First-principles data

Q: What does r2SCAN+D4 give for CuInBr4 (space group P2/m) (remark: doubtful)?
A: The directionally averaged hole effective mass (harmonic mean) is 2.933 m0.

Task: estimate the GLLB-SC result for Pb₄Zr₂Sb₂O₁₃ (space group Imm2) (at 9 GPa).
Answer: directionally averaged hole effective mass (harmonic mean) 1.126 m0